{"compound": "3C-silicon carbide", "system": "palladium at the carbon position (Pd_{C}), +2 charge state, 1 × 10²⁰ defects per cm³, excluding phonon scattering by free carriers", "method": "HSE06 (partly with r2SCAN force constants) + T-matrix and Boltzmann transport", "remark": "the same calculation in r2SCAN missed its lab check on dopants that give free carriers; the defect's scattering is probably a little low; may not be converged in the phonon mesh; from a small supercell, whose images affect the defect strongly", "lattice contribution to the thermal conductivity at 200 K [W/m·K]": 246, "lattice contribution to the thermal conductivity at 400 K [W/m·K]": 168, "lattice contribution to the thermal conductivity at 600 K [W/m·K]": 126}
{"compound": "zinc-blende GeSi", "space_group": "F-43m", "system": "P on Si's site, ordered model, charge +1, no free-carrier scattering, 1e20 defects/cm³", "method": "r2SCAN + T-matrix and Boltzmann transport", "remark": "this method missed its lab check on dopants that give free carriers; the real, disordered material conducts heat much less well", "lattice contribution to the thermal conductivity at 200 K [W/m·K]": 173, "lattice contribution to the thermal conductivity at 400 K [W/m·K]": 87.8, "lattice contribution to the thermal conductivity at 600 K [W/m·K]": 57.7}
{"compound": "diamond-cubic germanium", "system": "substitutional tin dopant (Sn_{Ge}), defect conc. 1E20/cm³, charge 0", "method": "r2SCAN + T-matrix and Boltzmann transport", "remark": "this method missed its lab check", "lattice contribution to the thermal conductivity at 200 K [W/m·K]": 72.7, "lattice contribution to the thermal conductivity at 400 K [W/m·K]": 36.9, "lattice contribution to the thermal conductivity at 600 K [W/m·K]": 24.6}
{"compound": "zinc-blende aluminum phosphide", "system": "boron at the phosphorus position (B_{P}), -2 charge state, 1 × 10²⁰ defects per cm³, excluding phonon scattering by free carriers", "method": "PBEsol (partly with r2SCAN force constants) + T-matrix and Boltzmann transport", "remark": "the same calculation in r2SCAN missed its lab check on dopants that give free carriers; the defect's scattering is probably a little low", "lattice contribution to the thermal conductivity at 200 K [W/m·K]": 110, "lattice contribution to the thermal conductivity at 400 K [W/m·K]": 48.4, "lattice contribution to the thermal conductivity at 600 K [W/m·K]": 30.7}
{"compound": "alpha-alumina", "system": "palladium at the aluminum position (Pd_{Al}), defect charge +1, conc. 1E20 cm-3, w/o free-carrier scattering, directional avg.", "method": "HSE06 (partly with r2SCAN force constants) + T-matrix and Boltzmann transport", "remark": "the same calculation in r2SCAN missed its lab check on dopants that give free carriers; the defect's scattering is probably a little low", "lattice contribution to the thermal conductivity at 200 K [W/m·K]": 49.8, "lattice contribution to the thermal conductivity at 400 K [W/m·K]": 21.9, "lattice contribution to the thermal conductivity at 600 K [W/m·K]": 14.7}
{"compound": "alpha-Ga2O3", "space_group": "R-3c", "system": "averaged over directions", "method": "PBEsol (partly with r2SCAN force constants) + Boltzmann transport (3- and 4-phonon and isotope scattering)", "remark": "not checked against measurements", "lattice contribution to the thermal conductivity at 200 K [W/m·K]": 26.3, "lattice contribution to the thermal conductivity at 300 K [W/m·K]": 15.3, "lattice contribution to the thermal conductivity at 400 K [W/m·K]": 10.9, "lattice contribution to the thermal conductivity at 600 K [W/m·K]": 7.04, "expt.": "Ga2O3 (β, C2/m): thermal conductivity 0.2 W/(cm K)"}
{"compound": "cubic aluminum antimonide", "system": "gallium at the aluminum position (Ga_{Al}), defect conc. 1E20/cm³, charge 0", "method": "r2SCAN + T-matrix and Boltzmann transport", "remark": "this method missed its lab check", "lattice contribution to the thermal conductivity at 200 K [W/m·K]": 66.4, "lattice contribution to the thermal conductivity at 400 K [W/m·K]": 33.9, "lattice contribution to the thermal conductivity at 600 K [W/m·K]": 21.7}
{"compound": "wurtzite aluminum nitride", "space_group": "P6_3mc", "system": "antimony at the aluminum position (Sb_{Al}), defect charge -2, conc. 1E20 cm-3, w/o free-carrier scattering, directional avg.", "method": "HSE06 (partly with r2SCAN force constants) + T-matrix and Boltzmann transport", "remark": "the same calculation in r2SCAN missed its lab check on dopants that give free carriers; the defect's scattering is probably a little low; from a small supercell, whose images affect the defect strongly", "lattice contribution to the thermal conductivity at 200 K [W/m·K]": 103, "lattice contribution to the thermal conductivity at 400 K [W/m·K]": 68.9, "lattice contribution to the thermal conductivity at 600 K [W/m·K]": 54.0}
{"compound": "ZnInGaO4 (indium gallium zinc oxide)", "space_group": "R3m", "system": "silicon at the indium position (Si_{In}), ordered approximant, 1e20 defects/cc, each with charge +1, excl. free-carrier scattering, directional avg.", "method": "PBEsol (partly with r2SCAN force constants) + T-matrix and Boltzmann transport", "remark": "the same calculation in r2SCAN missed its lab check on dopants that give free carriers; the defect's scattering is probably a little low; the real, disordered material conducts heat much less well", "lattice contribution to the thermal conductivity at 200 K [W/m·K]": 33.8, "lattice contribution to the thermal conductivity at 400 K [W/m·K]": 14.8, "lattice contribution to the thermal conductivity at 600 K [W/m·K]": 9.43}
{"compound": "diamond cubic Si", "space_group": "Fd-3m", "system": "N on Si's site, charge -1, N relaxed off the site, no free-carrier scattering, 1e20 defects/cm³", "method": "r2SCAN + T-matrix and Boltzmann transport", "remark": "this method missed its lab check on dopants that give free carriers", "lattice contribution to the thermal conductivity at 200 K [W/m·K]": 101, "lattice contribution to the thermal conductivity at 400 K [W/m·K]": 56.1, "lattice contribution to the thermal conductivity at 600 K [W/m·K]": 40.4}
{"compound": "wurtzite GaN", "space_group": "P63mc", "system": "S on N's site, charge +1, no free-carrier scattering, 1e20 defects/cm³, averaged over directions", "method": "HSE06 (partly with r2SCAN force constants) + T-matrix and Boltzmann transport", "remark": "the same calculation in r2SCAN missed its lab check on dopants that give free carriers; the defect's scattering is probably a little low", "lattice contribution to the thermal conductivity at 200 K [W/m·K]": 254, "lattice contribution to the thermal conductivity at 400 K [W/m·K]": 121, "lattice contribution to the thermal conductivity at 600 K [W/m·K]": 81.2}
{"compound": "c-boron nitride", "system": "arsenic at the nitrogen position (As_{N}), defect conc. 1E20/cm³, charge 0", "method": "HSE06 (partly with r2SCAN force constants) + T-matrix and Boltzmann transport", "remark": "the same calculation in r2SCAN missed its lab check", "lattice contribution to the thermal conductivity at 200 K [W/m·K]": 564, "lattice contribution to the thermal conductivity at 400 K [W/m·K]": 314, "lattice contribution to the thermal conductivity at 600 K [W/m·K]": 268}